Simulation summary

Formula	System	Functional	Remark	Length of the C-H bond, charge 0 [Å]	Harmonic wavenumber of the C-H stretching vibration for charge state 0 [cm^-1]	Anharmonic C–H stretching frequency, charge state 0 [cm^-1]	Harmonic C–D stretching frequency, charge state 0 [cm^-1]	Anharmonic stretch wavenumber of the C-D bond, charge 0 [cm^-1]
C on Ga's site with added H near the interface of Al2O3 on cation-terminated In0.5Ga0.5As(001)	2.9 Å from interface 1 into the In0.5Ga0.5As, whose upper (001) face is cation-terminated and abuts Al2O3	DFT (r2SCAN)	one site in one model; the defect moves or rebonds away from this site; this method missed its lab check	1.094	3015	2871	2214	2136